{"compound": "GeSb2Se4", "space_group": "R-3m", "system": "uniaxial strain ∥ [0001]: -0.75%", "method": "DFT (LDA)", "E(ε) − E(0) [meV atom⁻¹]": 0.220, "applied uniaxial stress (σ > 0 for tension) [GPa]": -0.394}
{"compound": "Al3N2P", "space_group": "Imm2", "system": "-0.8% biaxial strain parallel to (001)", "method": "DFT (r2SCAN)", "E(ε) − E(0) [meV atom⁻¹]": 1.161, "direction-averaged in-plane stress σip (positive for tension) [GPa]": -1.758}
{"compound": "AgMgCsS2", "space_group": "Cmme", "system": "-1.5% biaxial strain parallel to (010)", "method": "DFT (PBEsol)", "E(ε) − E(0) [meV atom⁻¹]": 1.889, "direction-averaged in-plane stress σip (positive for tension) [GPa]": -0.783}
{"compound": "half-Heusler ZrNiGe", "space_group": "F-43m", "system": "+3% biaxial strain in the (001) plane", "method": "DFT (PBEsol)", "E(ε) − E(0) [meV atom⁻¹]": 25.24, "direction-averaged in-plane stress σip (positive for tension) [GPa]": 7.918}
{"compound": "CdHgZn2Te4", "space_group": "Cm", "system": "+2% uniaxial strain along [100]", "method": "DFT (PBEsol)", "E(ε) − E(0) [meV atom⁻¹]": 2.333, "applied uniaxial stress (σ > 0 for tension) [GPa]": 1.215}
{"compound": "ordered Mg0.25Hg0.25Zn0.25Cd0.25Te", "space_group": "Cm", "system": "-1% biaxial strain parallel to (010)", "method": "DFT (r2SCAN)", "E(ε) − E(0) [meV atom⁻¹]": 1.370, "direction-averaged in-plane stress σip (positive for tension) [GPa]": -0.659}
{"compound": "AlB4N5", "space_group": "I-4", "system": "+3% biaxial strain in the (001) plane", "method": "PET-MAD-S 1.6 (machine-learned potential)", "E(ε) − E(0) [meV atom⁻¹]": 23.91, "direction-averaged in-plane stress σip (positive for tension) [GPa]": 18.04}
{"compound": "GaRhRuHf", "space_group": "F-43m", "system": "+4.5% (001) biaxial strain, out-of-plane dimension fixed", "method": "PET-OMat-S (machine-learned potential)", "E(ε) − E(0) [meV atom⁻¹]": 76.50, "direction-averaged in-plane stress σip (positive for tension) [GPa]": 15.99}
{"compound": "phi-In2Ag", "space_group": "I4/mcm", "system": "-3% (001) biaxial strain, out-of-plane dimension fixed", "method": "DFT (PBEsol)", "remark": "doubtful: the k-mesh, or the interpolation on it, may be too coarse", "E(ε) − E(0) [meV atom⁻¹]": 21.27}
{"compound": "alpha-silver gallium oxide", "system": "uniaxial strain ∥ [1-100]: +3%", "method": "BLYP+D3(BJ)", "E(ε) − E(0) [meV atom⁻¹]": 6.168, "applied uniaxial stress (σ > 0 for tension) [GPa]": 5.257}
{"compound": "α′-InAg3", "system": "uniaxial strain ∥ [111]: -1%", "method": "hybrid DFT (HSE06)", "remark": "doubtful: the k-mesh, or the interpolation on it, may be too coarse", "E(ε) − E(0) [meV atom⁻¹]": 0.733, "applied uniaxial stress (σ > 0 for tension) [GPa]": -1.325}
{"compound": "wurtzite boron arsenide", "space_group": "P63mc", "system": "+1% biaxial strain parallel to (10-10)", "method": "PBEsol+D3", "E(ε) − E(0) [meV atom⁻¹]": 3.048, "direction-averaged in-plane stress σip (positive for tension) [GPa]": 3.648}